Crystal & Symmetry & System & Method & Remark & Transverse orbital magnetoresistance Δρ/ρ at Bλ = 100 T nm (averaged over three axes) [%] & Transverse orbital magnetoresistance Δρ/ρ at Bλ = 1000 T nm (averaged over three axes) [%] & Orbital Δρ$_{∥}$/ρ$_{0}$ averaged over three axes at Bℓ = 100 T·nm [%] & Orbital Δρ$_{∥}$/ρ$_{0}$ averaged over three axes at Bℓ = 1000 T·nm [%] \\
\hline
Ba-Zn-Pb compound BaZnPb & P6$_{3}$/mmc, no. 194 & after r2SCAN structural relaxation & HSE06 + Boltzmann transport with a constant mean free path & not checked against measurements; its Fermi surface is small, so slight doping could change this greatly & 4.4 & 150 & 0.49 & 4.3 \\
SrPdIn2 & Cmcm & r2SCAN structure, axes a < c < b & PBEsol + Boltzmann transport with a constant mean free path & not checked against measurements & 2.8 & 53 & 0.94 & 17 \\
NiRhP & P4/nmm & r2SCAN structure & r²SCAN + Boltzmann transport with a constant mean free path & not checked against measurements & 1.1 & 39 & 1.1 & 23 \\
Sr-Ir-In compound SrIrIn$_{2}$ & Cmcm, no. 63 & r2SCAN cell and atomic positions, with b > c > a & LAK + Boltzmann transport with a constant mean free path & not checked against measurements & 2.3 & 53 & 0.81 & 16 \\